Simulation summary

We ran PBEsol on Ru₃CoAl₄ in I4/mmm ((110) plane strained biaxially by +1.5%) and found that its volume is 13.0 Å³ per atom.